First-principles data

Calculations on vapor-phase Zr(NH2)2 splitting into neutral Zr(NH2) and NH2 fragments with CCSD(T)//ωB97X-D3(BJ) (remark: not checked against measurements; a ground state's spin is unsure) yield a bond dissociation energy D_0 of 4.20 eV.
With B2GP-PLYP-D3(BJ)//ωB97X-D3(BJ), we obtain for the MnCl + O channel of gas-phase MnOCl dissociation (remark: not checked against measurements) a bond dissociation energy D_0 of 3.78 eV.
Calculations on the SbH(SH) + H channel of gas-phase SbH2(SH) dissociation with ωB97M-V//ωB97X-D3(BJ) (remark: not checked against measurements) yield a bond dissociation energy D_0 of 2.64 eV.
Calculations on the gas-phase dissociation MoO(NMe2) → MoO + NMe2 with PBE0-D3(BJ)//ωB97X-D3(BJ) (remark: not checked against measurements) yield a bond dissociation energy D_0 of 3.52 eV.
Calculations on the gas-phase dissociation Rh(acac) → Rh + acac (acac: acetylacetonato) with r2SCAN-D4//ωB97X-D3(BJ) (remark: not checked against measurements; a ground state's spin is unsure; an atom's spin-orbit lowering may be too small) yield a bond dissociation energy D_0 of 3.40 eV.
Calculations on the CN + Br channel of gas-phase BrCN dissociation (parent molecule: cyanogen bromide) with B2GP-PLYP-D3(BJ)//ωB97X-D3(BJ) (remark: not checked against measurements) yield a bond dissociation energy D_0 of 3.89 eV.
With CCSD(T)//ωB97X-D3(BJ), we obtain for the gas-phase dissociation tBuNHNH2 → CH3C(CH2)(CH3)NHNH2 + H (parent molecule: tert-butylhydrazine) (remark: not checked against measurements) a bond dissociation energy D_0 of 4.31 eV.
Calculations on the gas-phase dissociation Ti(NH2)2(NMe2) → Ti(NH2)(NMe2) + NH2 with ωB97M-V//ωB97X-D3(BJ) (remark: not checked against measurements; a structure keeps a stray imaginary mode) yield a bond dissociation energy D_0 of 4.10 eV.
With PBE0-D3(BJ)//ωB97X-D3(BJ), we obtain for the gas-phase dissociation GeMe2(iPr) → GeMe(iPr) + CH3 (remark: not checked against measurements) a bond dissociation energy D_0 of 2.16 eV.
With ωB97M-V//ωB97X-D3(BJ), we obtain for the AlF2 + O channel of gas-phase AlOF2 dissociation (remark: not checked against measurements) a bond dissociation energy D_0 of 4.64 eV.
With r2SCAN-D4//ωB97X-D3(BJ), we obtain for vapor-phase Sb(SH)3 splitting into neutral Sb(SH)2 and SH fragments (remark: not checked against measurements) a bond dissociation energy D_0 of 2.48 eV.
Calculations on the dissociation of gaseous FeO into Fe and O atoms with r2SCAN-D4//ωB97X-D3(BJ) (remark: not checked against measurements) yield a bond dissociation energy D_0 of 4.94 eV.
Calculations on the gas-phase dissociation SiCpF → SiCp + F with B2GP-PLYP-D3(BJ)//ωB97X-D3(BJ) (remark: not checked against measurements) yield a bond dissociation energy D_0 of 6.29 eV.
With B2GP-PLYP-D3(BJ)//ωB97X-D3(BJ), we obtain for the unimolecular decomposition of S2F2 to 2 SF in the gas phase (parent molecule: disulfur difluoride) (remark: not checked against measurements) a bond dissociation energy D_0 of 3.20 eV.
Calculations on the gas-phase dissociation RuOBr2 → RuBr2 + O with CCSD(T)//ωB97X-D3(BJ) (remark: not checked against measurements; some of this molecule's thresholds have a large triples correction; a ground state's spin is unsure; spin-contaminated) yield a bond dissociation energy D_0 of 4.45 eV.
With r2SCAN-D4//ωB97X-D3(BJ), we obtain for the gas-phase dissociation ZrCp(NMe2)2 → ZrCp(NMe2) + NMe2 (remark: not checked against measurements) a bond dissociation energy D_0 of 3.61 eV.